With r²SCAN with HSE06 band edges, we obtain for C on O's site in LiScO2 in I41/amd a (+/0) thermodynamic transition level above the valence band edge of 2.70 eV, a (+/0) thermodynamic transition level below the conduction band edge of 3.06 eV, a (0/-) thermodynamic transition level above the valence band edge of 3.20 eV, a (0/-) thermodynamic transition level below the conduction band edge of 2.55 eV, a (-/2-) thermodynamic transition level above the valence band edge of 3.77 eV and a (-/2-) thermodynamic transition level below the conduction band edge of 1.98 eV. With DD-RSH-CAM, we obtain for Zn on Si's site in α-quartz SiO2 in P3221 a (-/2-) thermodynamic transition level above the valence band edge of 5.53 eV and a (-/2-) thermodynamic transition level below the conduction band edge of 5.42 eV.